Q: What does PBEsol ΔSCF on r2SCAN+rVV10 geometries give for a C atom (in C9H17HfN2O3; bonded to 2 H, N and O) of the adsorbed product of the step O-Hf(C5H5)(NMe2)2* + O3 → O-Hf(C5H5)(NMe2)(NMeCH2-OOOH)* (earlier: HfCp(NMe2)3 binds at O-H and loses NMe2 as HNMe2) on HfO₂(1̄11) (monoclinic, hydroxylated, 2.3 terminal OH nm⁻² + 2.3 bridging OH nm⁻²) (coverage 0.76 × 10¹⁴ cm⁻²) (remark: not checked against measurements; the product may have lower forms)?
A: The C 1s core-level shift (CLS) from the C site with 3 H and one N as bonded neighbors in gas-phase Hf(C5H5)(NMe2)3 is 1.21 eV.

Q: What does DFT (r2SCAN) give for the hcp Ru(0001) / 4 atomic planes of hcp Ti(0001) / hcp Ru(0001) junction (listed from the bottom up, matched at 16:13:16 surface cells, strained by up to 1.5%, each crystal's close-packed rows turned from the last one's by 14° then 14°) (remark: an idealized interface)?
A: The interfacial separation between Ti and the underlying Ru is 2.15 angstrom and the minimum interatomic distance d_min(Ru–Ti) across the Ru(bottom)/Ti interface is 2.30 angstrom.

Q: What does r2SCAN on r2SCAN+rVV10 geometries give for the reaction Si-H + NH3 → Si-NH2 + H2 of one molecule with one Si-H bond in amorphous Si₄₆N₃₂C₂₆H₂₈ (SiCN:H, [H] = 21 at.%) (at one 1.49 Å Si–H bond selected for a low transition-state energy, attacked Si coordinated by 1 H and 3 N, leaving H by 1 Si) (remark: barely checked against measurements; the glass is a bond-switching model; other bonds change too; this glass's gap and easiest reactions may be those of defects; probably about 0.2 eV too low, to judge by coupled cluster on molecules; the highest of 2 saddles)?
A: The TS energy (relative to the isolated molecule and bare glass) is 0.77 eV and the transition-state energy above the molecule's lowest state beside the bond is 1.02 eV.

Task: estimate the hybrid DFT (HSE06) result for O_As in ordered In₀.₇₅Al₀.₂₅As in P4̄3m (ordered alloy) (remark: a further charge may be stable; this method missed its lab check).
Answer: q_max (stable charge states) 1 e and lowest thermodynamically stable charge state -1 e

Q: What does rev-vdW-DF2 give for the reaction Ru(Me-amd)2* → Ru(CH3NC(CH3)NCH2)(Me-amd)* + H* on Al-terminated RuAl(100) (Me-amd: N,N'-dimethylacetamidinate) (remark: this method puts whole depositions too far uphill)?
A: The reaction energy with each species adsorbed separately is -0.07 eV.

Q: What does PBE0-D3(BJ) give for gaseous [V(CF3)4]2 (remark: a ground state's spin is unsure)?
A: The molecular dipole is 3.38 D, the energy of the highest-lying occupied molecular orbital is -8.94 eV, the computed ΔE_HOMO-LUMO is 5.14 eV, the zero point energy is 290.7 kJ/mol, the molar entropy under standard conditions of pressure, 298 K is 899 J/(mol K) and the strongest IR band position (harmonic) is 1277 cm^-1.

Q: What does detailed balance with unit sticking on r2SCAN+rVV10//rev-vdW-DF2 give for Ni(Me-amd)2 adsorbed on Ni(111) (Me-amd: N,N'-dimethylacetamidinate) (remark: the same calculation in rev-vdW-DF2 missed its lab check on binding energies)?
A: The log10(k_des/s⁻¹) at 200 °C is -15.9, the log10(k_des/s⁻¹) at 300 °C is -8.9 and the log10(k_des/s⁻¹) at 400 °C is -4.0.

Q: What does HSE06 ΔSCF on r2SCAN+rVV10 geometries give for a C atom (bonded to 3 H and C; one of 3 alike) of gaseous triethylaluminium (AlEt3) (isolated molecule) (remark: its lab check passed, but lacked some of these elements)?
A: The EB(C 1s) (E_vac = 0, calibrated to one experimental line) is 290.35 eV and the C 1s core-level shift with respect to C bound to 4 H atoms in gaseous CH₄ is -0.49 eV.

Task: estimate the RPBE result for Te-doped Cu Σ5 (210)[001] symmetric tilt grain boundary (fcc) (areal solute density 1/0.86 nm⁻²) (remark: only its sign in r2SCAN was checked against measurements).
Answer: ΔW_sep per solute atom (Rice-Wang), solute at the most stable site of either fracture surface, negative for embrittlement -1.96 eV

Q: What does DFT-PBEsol give for HfO₂ (polar orthorhombic Pca2₁) doped with Al on 6.25% of the cation sublattice and charge-balanced by vacancies on 1.56% of O sites ((111)-oriented film at 0% epitaxial strain, biaxial, one Hf₃₀Al₂O₆₃ special quasirandom structure, uniform switching in which polar layers become spacers and vice versa) (remark: not checked against measurements)?
A: The end-point energy difference of the switching path (final minus initial) at fixed dopant arrangement is 23.2 meV per formula unit and the Psp (half the switching charge along c) is 44.0 μC cm⁻².

Task: estimate the RPBE//r2SCAN+rVV10 result for the reaction Ni(C2H5)2* → Ni vacancy + Ni(C2H5)2(g) at a top Ni atom (originally bonded to 5 Cl) on NiCl₂(101̄4) slab (1.44 nm² supercell) (remark: not checked against measurements; includes a rearrangement of the surface; its electronic state is in doubt).
Answer: etch product desorption energy 0.66 eV

Task: estimate the LAK on r2SCAN geometries result for an In atom (bonded to 6 O; 3.98 Å from the defect) at an O vacancy (charge +2; the missing O was bonded to 3 In and 1 Zn; nearest metals In at 2.3 Å, In at 2.4 Å, In at 2.4 Å, Zn at 2.7 Å and Ga at 3.6 Å) in amorphous 4:1:1 indium-gallium-zinc oxide (remark: such values missed their lab check, which had only other elements; a learned potential made the glass; includes a lasting rearrangement of the glass).
Answer: C_Q (e²qQ/h) of ¹¹⁵In -213 MHz

Q: What does r2SCAN-D4/SMD//B3LYP-D4 give for the aqueous oxidation of the Si-Si bond of SiH2(OH)-Si(SiH3)(GeH3)2 (a cluster model of SiGe) by HO2⁻ (3 additional explicit water molecules, 1 M etchant, stepwise oxidation) (remark: this method missed its lab check)?
A: The Gibbs energy of activation at 25 °C taken as the largest increase from the reactants or any preceding minimum is 32.9 kJ/mol and the decadic logarithm of the Eyring–Polanyi rate per bond in s⁻¹ at 25 °C with etchant at 1 mol dm⁻³ is 7.0.

Task: estimate the DFT (r2SCAN) result for an In atom (bonded to 6 O; to 5 O without the defect; 2.73 Å from the defect) at interstitial H (charge -1; as a hydroxyl; nearest metals Zn at 2.6 Å, Zn at 2.7 Å, In at 2.7 Å, Ga at 3.1 Å and Ga at 3.3 Å) in amorphous InGaZnO₄ (a-InGaZnO₄) (remark: such values missed their lab check, which had only other elements; a learned potential made the glass; metals trap two of the electrons, and in HSE06 such forms are almost never as stable as charge +1; includes a lasting rearrangement of the glass).
Answer: C_Q (e²qQ/h) of ¹¹⁵In 135 MHz and EFG asymmetry parameter η 0.54

Q: What does DFT (r2SCAN) give for polar orthorhombic (Pca21) Hf0.5Zr0.5O2 with Sc on 6.25% of the cation sites, compensating vacancies on 1.56% of the O sites and uncompensated vacancies on 3.12% of the O sites (stress-free, one quasi-random Hf15Zr15Sc2O61 cell) (remark: not checked against measurements)?
A: The unit-cell parameter a is 5.256 angstrom, the unit-cell edge b is 5.048 angstrom and the c-axis length is 5.074 angstrom.

Task: estimate the r2SCAN on r2SCAN+rVV10 geometries result for a free-standing (100) slab of polar orthorhombic (Pca21) HfO₂ with 6 cation layers (polar c axis, 1×2 surface cell (51 Å²), unpassivated, 2 Y_Hf + 1 V_O per cell, Y in the surface cation layer) (remark: the same calculation in r2SCAN+rVV10 missed its lab check; the doped film is only metastable; the doped film is only metastable with the dopants in the middle).
Answer: energy change on moving Y from the middle of the film to this layer (negative if favorable) -0.588 eV per Y

Task: estimate the ωB97M-V//PBE0-D3(BJ) result for the gas-phase reaction BiCl3 + HF → BiFCl2 + HCl (remark: not checked against measurements; the barrier from the reactants' complex may be much higher).
Answer: one-step barrier height in enthalpy at 298 K with respect to the free reactants 36.6 kJ/mol, one-step Gibbs activation energy at 298 K and 1 bar with respect to the free reactants 76 kJ/mol, one-step Gibbs activation energy at 500 K and 1 bar with respect to the free reactants 104 kJ/mol and one-step Gibbs activation energy at 700 K and 1 bar with respect to the free reactants 132 kJ/mol

Q: What does HSE06 on r2SCAN geometries give for a Ga atom (bonded to 4 O; 2.79 Å from the defect) at an O vacancy holding two H (charge +2; as one H on metal and a hydroxyl; the missing O was bonded to 1 In and 2 Ga; nearest metals Ga at 1.6 Å, Ga at 2.0 Å, In at 2.6 Å, Ga at 3.2 Å and Ga at 3.3 Å) in amorphous 1:4:1 indium-gallium-zinc oxide (remark: such values missed their lab check; a learned potential made the glass)?
A: The quadrupole interaction constant C_Q of the ⁷¹Ga nucleus is 18.0 MHz.

Q: What does r2SCAN+rVV10 with HSE06 band edges + a hydrogenic model with r2SCAN's band mass give for interstitial Ag in 2H-MoS2 in P63/mmc (in the growth that favours it most, with chemical potentials relative to the elements of 0 eV for Ag) (remark: a lower state may be missing; not checked against measurements)?
A: The formation energy at the VBM for charge state 0 is 2.43 eV.

Task: estimate the optB88-vdW//r2SCAN+rVV10 result for tetrakis(dimethylamido)hafnium adsorbed on a full inhibitor layer of 1-hexyne (bound by BuCCH → C6H9* + ½ H2; 6.3 per nm²), less one molecule per cell, on bare Ru(0001) (1.57 nm² cell) (remark: not checked against measurements).
Answer: molecular ΔE_ads (negative for binding) -0.79 eV

Q: What does RPBE//rev-vdW-DF2 give for dissociation of adsorbed SiHI₂ into SiHI* and I* on Si-terminated C54 TiSi₂(111) (remark: not checked against measurements)?
A: The reaction energy with each species adsorbed separately is -0.28 eV.

Q: What does rev-vdW-DF2 give for solid Ru(C9H12)(C10H8) (C9H12 has SMILES C1=CC2CC=CC(C1)C2, C10H8 has SMILES c1ccc2ccccc2c1) (P1̄ phase, molecular solid, 2 formula units in each primitive cell)?
A: The ρ is 1.680 g/cm3 and the lowest Γ-point optical phonon wavenumber is 32 cm^-1.

Q: What does scalar-relativistic ωB97M-V give for an isolated neutral O–O atom pair (lowest electronic state found, unrestricted calculation) (remark: unlike r2SCAN's)?
A: The N↑ − N↓ at 0.3 Å separation is 0.00, the N↑ − N↓ at 0.35 Å separation is 0.00, the N↑ − N↓ at 0.4 Å separation is 0.00, the N↑ − N↓ at 0.45 Å separation is 0.00 and the N↑ − N↓ at 0.5 Å separation is 0.00.

Task: estimate the ωB97M-V/SMD//B3LYP-D4 with 12 explicit outer waters and a learned potential's vibrations result for the aqueous conversion of [WO2F2(H2O)2] (octahedral, singlet) to [WOF2(OH)2(H2O)] (octahedral, singlet) (balanced with H2O(l)) (remark: not checked against measurements; unsure by about 10 kJ/mol).
Answer: standard-state Gibbs free energy change (25 °C) 17.0 kJ/mol

Task: estimate the HSE06+rVV10 on r2SCAN+rVV10 geometries result for one Ag atom on free-standing monolayer h-BN with a six-atom hole (one ring) (remark: the same calculation in r2SCAN+rVV10 missed its lab check).
Answer: maximum binding energy over all sites, relative to the free atom (positive = bound) 3.06 eV and energy at the global minimum site vs. adatom on the pristine sheet -2.88 eV

Task: estimate the LAK on r2SCAN geometries result for an O atom (neighbours Zn at 2.05 Å (which has 4 O), In at 2.14 Å (3 O), In at 2.20 Å (6 O), In at 2.36 Å (6 O); 4.83 Å from the defect) at an O vacancy holding one H (charge 0; as H on metal; the missing O was bonded to 4 Zn; nearest metals Zn at 1.7 Å, Zn at 1.8 Å, Zn at 2.3 Å, Zn at 3.2 Å and Zn at 3.4 Å) in amorphous ternary oxide containing indium and zinc in a mole ratio of 1 to 2 (remark: not checked against measurements; a learned potential made the glass; this form is never the stable one in HSE06).
Answer: Fermi contact coupling A_iso of ¹⁷O -45.3 MHz, ¹⁷O HFC tensor principal value of least magnitude -31.2 MHz, ¹⁷O hyperfine coupling Ayy (intermediate-magnitude principal value) -31.7 MHz and ¹⁷O hyperfine coupling Azz (largest-magnitude principal value) -72.9 MHz

Task: estimate the ωB97M-V//ωB97X-D3(BJ) result for the gas-phase reaction e + Mo(C₆H₆)(CO)₃ → C₆H₆⁺ + Mo(CO)₃ + 2e (remark: not checked against measurements).
Answer: thermochemical threshold Eth(0 K) 11.73 eV

Task: estimate the rev-vdW-DF2 result for O absorbed interstitially just under the Si-terminated IrSi(011) surface (axes b < a < c, the most weakly bound atom of an adsorbed layer of 5.1 O atoms/nm² (4 per cell), with the others left on the surface, most stable site 2.15 to 4.3 Å deep) (remark: the layer reconstructs the surface, and other reconstructions may be lower; a whole plane shifted sideways, so it may depend on the slab's size; metastable, as a structure with another adatom moved lies lower).
Answer: O height above the topmost atoms of the clean surface -4.12 angstrom, shortest O–Si distance 1.68 angstrom, shortest O–Ir distance 2.12 angstrom, distance from O to its nearest O neighbor in the adlayer 5.60 angstrom and Bader charge of the oxygen atom -1.24 e

Task: estimate the scalar-relativistic r2SCAN result for a free pair of neutral beryllium and aluminum atoms (lowest state found, impact parameter b = 0, vs. Ecm) (remark: not checked against measurements).
Answer: closest-approach distance at 1 eV 1.710 angstrom, closest-approach distance at 3 eV 1.533 angstrom, closest-approach distance at 10 eV 1.244 angstrom, closest-approach distance at 30 eV 0.905 angstrom, closest-approach distance at 100 eV 0.614 angstrom and closest-approach distance at 300 eV 0.415 angstrom

Q: What does DFT (r2SCAN) give for t-phase Hf₀.₅Zr₀.₅O₂ (space group P42/nmc) with 6.25 cation% Ce (in-plane lattice fixed to the polar phase's (111) plane at -1% biaxial strain, most stable orientation of this phase, one Hf₁₅Zr₁₅Ce₂O₆₄ special quasirandom structure) (remark: the same calculation in r2SCAN+rVV10 missed its lab check)?
A: The relative energy (polar Pca2_1 film = 0) is 41.7 meV per formula unit.

Q: What does HISS give for O_i defect in amorphous In-Ga oxide, cation ratio In:Ga = 1:1 (site of a peroxide dumbbell at defect charge 0, one O lying 1.90 Å from Ga and 2.18 and 2.53 Å from two In, its partner 2.13 and 2.43 Å from two In) (remark: a learned potential made the glass; not checked against measurements, and a related check on crystals missed; one site in one model)?
A: The transition level ε(0/2-) measured down from the CBM is 1.31 eV and the transition level ε(0/2-) measured from the VBM is 2.26 eV.

Q: What does rev-vdW-DF2 give for the dissociation of adsorbed CHCCHCO into adsorbed CCCHCO and H on Co(0001)?
A: The breaking C-H bond distance at the TS is 1.68 angstrom, the magnitude of the TS imaginary frequency with the slab atoms held fixed is 843 cm^-1, the total net Bader charge of the adsorbed species in the TS geometry is -1.29 e and the ZPE correction to the forward barrier is -0.15 eV.